SiH2(NHtBu)2 adsorbed on amorphous InGaZnO4 with 6.9 OH per nm², adsorbed without dissociation, 0.43/nm²
functional: r2SCAN+rVV10
remark: one small patch, and a learned potential made the glass; the surface is metastable, as it has a lower form; a bond of the surface opens
net Bader charge on the adsorbate: 0.26 e
vacuum level shift on adsorption: -0.09 eV